At the r²SCAN level, AuNi₃La₂Ge₄ (P4̄m2) shows a ΔH_f of -0.69 eV per atom.
At the r²SCAN+rVV10 level, PbLiRbBr₄ (P2₁/m) shows a ΔH_f of -1.50 eV per atom.